Computed values

Compound & System & Functional & Remark & Isotropic ¹⁷O hyperfine constant a_iso [MHz] & ¹⁷O hyperfine principal value (smallest in magnitude) [MHz] & Intermediate-magnitude principal component of the oxygen-17 hyperfine interaction [MHz] & Principal value of A(¹⁷O) with the largest magnitude [MHz] \\
\hline
amorphous InGaZnO4 of low density (5.24 g/cm³) & O atom (neighbours Zn at 1.86 Å (which has 4 O), Zn at 1.95 Å (4 O), In at 2.05 Å (5 O); 2.39 Å from the defect) at interstitial H (charge 0; as H on metal; nearest metals Zn at 1.8 Å, Ga at 3.1 Å, Zn at 3.2 Å, In at 3.2 Å and In at 3.3 Å) & HSE06 on r2SCAN geometries & a learned potential made the glass; this form is never the stable one in HSE06 & -51.0 & -26.0 & -27.0 & -102 \\